Computed values

| crystal | system | method | remark | log10 of the ratio of the uptake rate on Mo(110) to that on Si₃N₄ at 150 °C | log10 of the ratio of the uptake rate on Mo(110) to that on Si₃N₄ at 250 °C | log10 of the ratio of the uptake rate on Mo(110) to that on Si₃N₄ at 350 °C |
|---|---|---|---|---|---|---|
| bare Mo(110) versus amorphous Si₃N₄ with surface densities of 4.3 nm⁻² NH₂ and 4.3 nm⁻² NH | initial uptake of bis(tert-butylimido)bis(dimethylamido)molybdenum after the inhibitor pyridine (100 Pa; a full layer wherever it stays), precursor at 10 Pa | transition-state theory on rev-vdW-DF2//r²SCAN+rVV10 (no better than guessing on published processes) | this method missed its lab check on sticking probabilities; first steps on ideal surfaces, not a film's selectivity; one patch of a glass that a learned potential made; the slab has a lower form; this approach missed its lab check on selectivity; uptake on Mo(110) may be too low | -50.2 | -41.0 | -34.8 |